DFT results

crystal; method; remark; result
Ir(111)/rutile-structured GeO2(100) interface; r²SCAN+rVV10; this method failed a lab check: a work of adhesion's change between two substrates; "interfacial cleavage energy 0.95 J/m2; W_ad (capped at 2γ_metal) 0.95 J/m2; contact angle 132 °"
film of orthorhombic MgTi2O5(110) on hexagonal AlN(11-20); r²SCAN+rVV10 with HSE06 band edges; -; "VBM of MgTi2O5 relative to AlN -1.67 eV; CBM of MgTi2O5 relative to AlN -2.86 eV"
half-Heusler YNiSb(110) covered by fcc Co(110); r²SCAN+rVV10; this method failed a lab check: work of separation; work of separation (WoS) 2.82 J/m2
Al0.75Ga0.25P0.625Sb0.375/In0.125Ga0.875As0.5625P0.4375 heterojunction on a (001) GaAs substrate; HSE06 with spin–orbit coupling; -; "CBM of In0.125Ga0.875As0.5625P0.4375 relative to Al0.75Ga0.25P0.625Sb0.375 0.001 eV; VBM of Al0.75Ga0.25P0.625Sb0.375 relative to In0.125Ga0.875As0.5625P0.4375 0.186 eV; theoretical band gap of Al0.75Ga0.25P0.625Sb0.375 1.372 eV; theoretical band gap of In0.125Ga0.875As0.5625P0.4375 1.559 eV"
crystalline W3Pb on amorphous HfO2; r²SCAN with HSE06 band edges; "a learned potential made the glass; doubtful"; Schottky barrier Φ_p 4.029 eV
interface between crystalline RuTi and amorphous ZrO2, with 2 O/nm² at the interface; r²SCAN with HSE06 band edges; "a learned potential made the glass; doubtful"; Schottky barrier Φ_p 4.058 eV
Al0.6875Ga0.3125As0.9375Sb0.0625/GaAs on GaAs(001); HSE06 with spin–orbit coupling; -; "CBM of GaAs relative to Al0.6875Ga0.3125As0.9375Sb0.0625 -0.225 eV; VBM of Al0.6875Ga0.3125As0.9375Sb0.0625 relative to GaAs -0.256 eV; theoretical band gap of Al0.6875Ga0.3125As0.9375Sb0.0625 1.786 eV; theoretical band gap of GaAs 1.304 eV"
film of tetragonal Ca4As2O(001) on cubic Mg3NF3(100); r²SCAN+rVV10 with HSE06 band edges; -; "VBM of Ca4As2O relative to Mg3NF3 2.29 eV; CBM of Ca4As2O relative to Mg3NF3 -1.33 eV"
Zn(0001)/Pd2Si(0001) interface; r²SCAN+rVV10; this method failed its lab check; "interfacial cleavage energy 2.02 J/m2; W_ad (capped at 2γ_metal) 1.15 J/m2; contact angle 0 °"
film of tetragonal AlInP2(112) [zincblende (110)] on tetragonal Ga2AsP(112) [zincblende (110)], coincidence cell 2; DFT-HSE06; not checked against measurements; "VBM of AlInP2 relative to Ga2AsP -0.39 eV; CBM of AlInP2 relative to Ga2AsP 0.03 eV"
Cd(0001)/NbN(110) interface; r²SCAN+rVV10; -; vertical distance across the interface 2.49 Å
rhombohedral InSe(0001) covered by trigonal Tm2O2S(0001); r²SCAN+rVV10; -; "work of separation (WoS) 0.28 J/m2; closest atomic contact across the interface 3.17 Å; interface dipole (ID) 0.01 eV"